First-principles data

When La2Pt3AuSn4 in Amm2 is calculated with LDA, the D(E) averaged from about 0.4 eV below to about 0.4 eV above EF is 0.493 states/eV per atom.

In experiments on GaSe (phase not stated), the electron affinity is 3.35 eV. We ran PBE+D4 on an ultrathin sheet of γ-gallium(II) selenide (1 layer) and found that its electron affinity is 3.82 eV.

When Se on the S site (SeS) in rhombohedral KPt2S3 in R-3m (1 in 12) is calculated with PET-OMat-S+D3(BJ) (machine-learned potential), the energy of substitution is 0.33 eV.

When the stannite copper cadmium germanium selenide(100) surface in I-42m (14.3 Å film) is calculated with PBE (remark: doubtful: it includes the strain energy of another functional's geometry), the surface energy is 0.68 J m⁻².

When monoclinic GeSn2N4 in P21/m is calculated with r2SCAN, the unit-cell parameter a is 8.546 Å, the length of lattice vector b is 3.312 Å, the c-axis lattice parameter is 8.614 Å, the mass density is 5.708 g cm⁻³, the average nearest-neighbour interatomic distance is 1.922 Å and the cell angle beta (conventional cell) is 119.1 °.

We ran MACE-MPA-0 (machine-learned potential) on cubic KRbCrF6 in F-43m and found that its S-wave velocity of the polycrystalline material is 2.026 km/s and its Debye temperature ΘD from the average sound velocity is 251.4 K.

When ZnO (F-43m) is measured, the band gap is 3.27 eV (zinc blende). When ZnO in F-43m is calculated with PBE0@PBE, the computed smallest valence-to-conduction band gap at the same k-point is 3.056 eV.

We ran PBEsol on the (100) surface of Mn2Sb in P4/nmm (7.7 Å film) (remark: not the ground state; doubtful: the cells may differ in a second way, such as a distortion that only some of them made, so their differences needn't come from the stated change) and found that its vacuum work function is 4.28 eV.

When the orthorhombic Ta2NbGe6(001) surface in C222 (6.8 Å film) is calculated with PBEsol, the vacuum work function is 4.39 eV.

We ran mBJ on trigonal MgZn5S6 in P3m1 and found that its computed largest energy gap near the Fermi level is 3.918 eV and its computed energy gap between occupied and unoccupied states is 3.918 eV.

We ran HSE06 on Mg substituting for Al (4-fold site) in Al2NP in P3m1 (under +1% of biaxial strain in the (0001) plane (on the ordered crystal's own axes), 1 in 18) (remark: doubtful) and found that its net spin magnetization integrated over the cell is 0.007 μ_B and its maximum spin magnetic moment on a single atom is 0.001 μ_B.

When the rhombohedral Y2TeO6(10-11) surface in R-3 (9.8 Å film) is calculated with HSE06@PBE, the electron affinity is 2.60 eV.